Mg₂Cd₂ZnSe₅ in Imm2 by PET-MAD-S 1.6 (machine-learned potential) → lowest optical phonon at the zone centre (negative if imaginary) 38.78 cm⁻¹, mean lattice thermal conductivity at 300 K 6.875 W/(m K), mean lattice thermal conductivity at 300 K with a single isotope of each element 7.104 W/(m K)
hcp Cd, at p = 1.5 GPa by SOGGA → resistivity times mean free path, ρλ (in the basal plane) 12.60 10⁻¹⁶ Ω m², resistivity times mean free path, ρλ (along c) 10.14 10⁻¹⁶ Ω m²
BaV₂PdO₈ in P3̄, biaxial ε_∥ = +2%, (112̄0) plane by DFT-r2SCAN → energy relative to the unstrained cell 3.430 meV/atom, mean in-plane stress, positive in tension 1.902 GPa
B₂NP in P4̄m2, +2.4% biaxial strain parallel to (110), zero out-of-plane strain by DFT-PBEsol → energy relative to the unstrained cell 17.39 meV/atom, mean in-plane stress, positive in tension 13.10 GPa
GaAl₂BAs₄ in R3m by HSE12 → computed band gap 1.11 eV
B2 TiCo, sheared by +6.75% between the [001] and [110] axes by DFT (LDA) → density of states within about 0.2 eV of the Fermi level 1.322 states/eV per atom, mean Fermi velocity 3.211 10⁵ m/s, largest spin moment on one atom 0.000 μB
NbGaBr6 in R-3 by PET-MAD-S 1.6 (machine-learned potential) → volume 31.5 Å³/atom
Hf₄CuGaC₂ in P6̄m2 by DFT-PBEsol (remark: without LO-TO splitting) → highest zone-center phonon 579 cm-1
Nb₃Mo₃RuIr in Pmm2 by DFT-r2SCAN → density of states within about 0.2 eV of the Fermi level 0.949 states/eV per atom
BaSrO₄ in Cmmm by DFT (LDA) → volume 14.3 Å³/atom
ScPS in P4/nmm, on the lattice of ScAsS by DFT-r2SCAN → mean distance to the nearest neighbour 2.661 Å, mean distance from the P site to its 4 nearest neighbours 2.593 Å
SrGa2O4 in C2 by MACE-MPA-0 (machine-learned potential) → lowest optical phonon at the zone centre (negative if imaginary) 43.53 cm⁻¹
Ba₄Ge₃O₁₀ in I4/mmm by DFT-PBEsol → formation energy -2.32 eV/atom
BaPtZn in P63/mmc, -1% uniaxial strain along [11-20] by DFT-PBEsol → density of states within about 0.2 eV of the Fermi level 0.465 states/eV per atom, energy relative to the unstrained cell 0.367 meV/atom, uniaxial stress, positive in tension -0.438 GPa
Pd₉AlSn₂ in P3̄m1 by TM → density of states within about 0.4 eV of the Fermi level 0.616 states/eV per atom, energy of mixing from Pd3Sn and Pd3Al in the Pm-3m structure 10.52 meV/atom
WRhCu₂ in P4/mmm by HISS (remark: doubtful: it relaxed to a cell whose proportions differ from the given one's by over 8%) → lowest optical phonon at the zone centre (negative if imaginary) 102.1 cm⁻¹